Calculated properties

According to r2SCAN+rVV10, GeHf2O8Zr (Amm2, orthorhombic) has a CBM effective mass of 0.74 mₑ.
According to PBE, Sc4InN5 (R-3m) (+1.5% biaxial strain in the (10-10) plane) (remark: doubtful: the result may have an error that comes from the set-up or the analysis) has a CBM effective mass of 0.37 mₑ.
According to rSCAN, Mo2SSe2Te (P3m1, trigonal) (biaxially strained by +1.5% in the (0001) plane) (remark: doubtful) has a CBM effective mass of 0.64 mₑ.
At the r2SCAN+D3(BJ) level, AgHgAsO3 (Cc) shows a CBM effective mass of 2.09 mₑ.
According to LDA, AlB3N3P (Imm2, orthorhombic) has a CBM effective mass of 0.54 mₑ.
According to LDA, ordered ZnS0.75Se0.25 (P3m1, trigonal) (+1% uniaxial deformation along [0001]) has a CBM effective mass of 0.15 mₑ.
At the PBE level, BiGa2LaO6 (P4/mmm, tetragonal) (remark: doubtful) shows a CBM effective mass of 0.43 mₑ.
At the PBE level, Mg6S3Te2Se (P31m) shows a CBM effective mass of 0.24 mₑ.
At the PBE level, BaAl2ZrO6 (R32) shows a CBM effective mass of 1.20 mₑ.
At the PBEsol level, BrCl5Rb6 (Cmmm, orthorhombic) shows a CBM effective mass of 0.35 mₑ.
According to rev-vdW-DF2, Ge2Sc2Te5 (P-3m1, trigonal) has a CBM effective mass of 0.46 mₑ.
According to LDA, Al4P3As (Amm2) (+1.2% uniaxial strain along [010]) (remark: doubtful) has a CBM effective mass of 0.30 mₑ.
At the PBEsol level, delafossite AgN2Ta shows a CBM effective mass of 0.33 mₑ.
According to PBE, Bi2TiWO8 (C2) has a CBM effective mass of 0.86 mₑ.
According to PBEsol, antifluorite lithium telluride (Fm-3m, cubic) (at a pressure of 1 GPa) has a CBM effective mass of 0.34 mₑ.
According to PBE, ordered PbSe0.125Te0.875 (C2/m, monoclinic) (remark: doubtful) has a CBM effective mass of 0.14 mₑ.
At the LDA level, GaInSeTe (P-6m2, hexagonal) (remark: doubtful: the gap is so narrow that the bands may be inverted) shows a CBM effective mass of 0.05 mₑ.
According to PBEsol, BaHfO6SrZr (P4/nmm, tetragonal) (shear strain of +3% between the [001] and [110] directions) has a CBM effective mass of 0.48 mₑ.
At the PBEsol level, HfO6Sn2Zr (P4/mmm, tetragonal) (remark: doubtful) shows a CBM effective mass of 0.25 mₑ.
According to PBE, carbon dioxide (C2/c, monoclinic) has a CBM effective mass of 1.09 mₑ.
According to r2SCAN, elpasolite-type AlF6NaRb2 has a CBM effective mass of 0.49 mₑ.
At the r2SCAN level, orthorhombic silicon disulfide (at a pressure of 8 GPa) shows a CBM effective mass of 0.50 mₑ.
At the LDA level, Cd6HgTe7 (R3m, rhombohedral) shows a CBM effective mass of 0.04 mₑ.
According to PBE, AlGaInP3 (Imm2, orthorhombic) has a CBM effective mass of 0.13 mₑ.
At the rVV10 level, Mo3Se4Te4W (Imm2, orthorhombic) (+2.25% (010) biaxial strain, out-of-plane dimension fixed) shows a CBM effective mass of 0.67 mₑ.
According to PBEsol, CaZnO2 (R3m) (R3m order with 38% unlike pairs) has a CBM effective mass of 0.37 mₑ.
At the PBE level, Au2GeK2Se4 (Fddd, orthorhombic) shows a CBM effective mass of 0.25 mₑ.
At the r2SCAN level, Na6AsPO8 (P23) shows a CBM effective mass of 0.48 mₑ.
According to r2SCAN, Cl3PSr3 (Pm-3m, cubic) has a CBM effective mass of 0.43 mₑ.
At the PBEsol level, AlGaO3 (R32, rhombohedral) (shear strain of +1.5% between the [11-20] and [1-100] directions) shows a CBM effective mass of 0.31 mₑ.
At the PBE level, Si2CN4 (Aea2) shows a CBM effective mass of 1.05 mₑ.
According to PBEsol, BST50 (Pm, monoclinic) (+1.6% (100) biaxial strain, out-of-plane dimension fixed) has a CBM effective mass of 0.70 mₑ.